| compound | symmetry | system | method | result |
|---|---|---|---|---|
| titanium arsenide (TiAs) | P63/mmc | [1-100]–[11-20] shear strain: +4.5% | PBE | N(E) within ~0.2 eV of EF 0.431 states/eV per atom |
| ordered Y3Sc0.5In0.5N4 | C2/m | +4.5% strain applied along the [100] axis | r2SCAN | longest Y bond length in the first coordination shell 2.492 Å; mean strain normal to the load axis -0.763 % |